Simulation summary

Crystal  Symmetry  System  Functional  Result
Ag4AsSbSr  R3m  uniaxial strain ∥ [0001]: -2.4%  PET-OMAD-S (machine-learned potential)  average volume per atom 20.9 A^3/atom
cobalt (Co)  Fm-3m  treated as non-magnetic  PBE  N(E) within ~0.4 eV of E_F 2.088 states/eV per atom
LaAgSTe  P21/c  -0.8% biaxial strain in the (010) plane  PBE0@PBE  calculated minimum vertical band gap 2.099 eV
GeSi3W2  Amm2  ε_biax = +2.4% in the (001) plane, all other strains zero  PET-MAD-S 1.6 (machine-learned potential)  elastic strain energy 21.32 meV per atom; average in-plane stress (tensile positive) 9.849 GPa